Computed values

When Sr3PtAl2InGe2 [Amm2] is calculated with rMS-RPBEl, the electronic density of states near the Fermi level (within about 0.2 eV) is 0.399 states/eV per atom.
We ran r²SCAN-L on Ti4W5 [I4/mmm] and found that its electronic density of states near the Fermi level (within about 0.2 eV) is 1.253 states/eV per atom.
We ran DFT (LDA) on LiO2 (lithium superoxide) [Pnnm] and found that its electronic density of states near the Fermi level (within about 0.2 eV) is 0.511 states/eV per atom.
When Fe4Ir2GaGe [P-4m2] is calculated with DFT-HSE06, the electronic density of states near the Fermi level (within about 0.2 eV) is 0.244 states/eV per atom, the degree of spin polarisation around E_F is 26.35 % and the largest on-site spin moment is 3.406 μB.
We ran DFT-r2SCAN on IrNi4 [Immm] and found that its electronic density of states near the Fermi level (within about 0.2 eV) is 1.277 states/eV per atom, its degree of spin polarisation around E_F is -53.27 % and its largest on-site spin moment is 0.784 μB.
We ran LDA (VWN) on PtCu3 [Pm-3m] (uniaxially strained by +3% along [110]) and found that its electronic density of states near the Fermi level (within about 0.2 eV) is 0.452 states/eV per atom.
When AlAuF6 [R-3] is calculated with MVS (remark: doubtful: a missing or small moment may come from starting with too little spin, or none), the electronic density of states near the Fermi level (within about 0.2 eV) is 1.293 states/eV per atom.
We ran TPSS on body-centered cubic rhodium (remark: doubtful) and found that its electronic density of states near the Fermi level (within about 0.2 eV) is 1.741 states/eV per atom and its largest on-site spin moment is 0.619 μB.
When Ca3PdGa3Ge2 [P-62m] (under biaxial strain of +3% in the (0001) plane, other dimensions fixed) is calculated with LAK, the electronic density of states near the Fermi level (within about 0.2 eV) is 0.297 states/eV per atom.
When Ti3NO2 [P-3m1] is calculated with HISS, the electronic density of states near the Fermi level (within about 0.2 eV) is 0.294 states/eV per atom.
When BaZn2Bi2 [I4/mmm] (uniaxially strained by +1.5% along [110]) is calculated with revTPSS, the electronic density of states near the Fermi level (within about 0.2 eV) is 0.256 states/eV per atom.
We ran r²SCAN+rVV10 on In2B2P3As [P3m1] and found that its electronic density of states near the Fermi level (within about 0.2 eV) is 0.276 states/eV per atom.
When YMgAl4 [F-43m] is calculated with DFT-r2SCAN, the electronic density of states near the Fermi level (within about 0.2 eV) is 0.632 states/eV per atom.
When Mn5Co [P-62m] (under +4.5% shear between [0001] and [11-20]) is calculated with r²SCAN-L, the electronic density of states near the Fermi level (within about 0.2 eV) is 1.305 states/eV per atom.
When Rb2NbI6 [Fm-3m] is calculated with DFT-r2SCAN, the electronic density of states near the Fermi level (within about 0.2 eV) is 1.068 states/eV per atom, the arithmetic mean of the Voigt and Reuss shear moduli is 5.70 GPa, the VRH Young's modulus is 14.74 GPa, the c11 is 16.54 GPa, the c12 is 9.62 GPa and the c44 is 7.95 GPa.
We ran DFT (LDA) on Y2Pt4InGa [P-3m1] and found that its electronic density of states near the Fermi level (within about 0.2 eV) is 0.511 states/eV per atom.